r2SCAN gives La2CoSn2 in C2/m a Fermi-level DOS projected onto La 5d orbitals (per eV per La atom) of 0.33, a Fermi-level DOS projected onto La 4f orbitals (per eV per La atom) of 0.044, a Fermi-level DOS projected onto Co 3d orbitals (per eV per Co atom) of 0.40, a Fermi-level DOS projected onto Sn 5s orbitals (per eV per Sn atom) of 0.008 and a Fermi-level DOS projected onto Sn 5p orbitals (per eV per Sn atom) of 0.18.
r2SCAN gives Sr2Au6Si3 in P-62m, hexagonal a Fermi-level DOS projected onto Sr 4d orbitals (per eV per Sr atom) of 0.45, a Fermi-level DOS projected onto Au 5d orbitals (per eV per Au atom) of 0.13 and a Fermi-level DOS projected onto Si 3p orbitals (per eV per Si atom) of 0.65.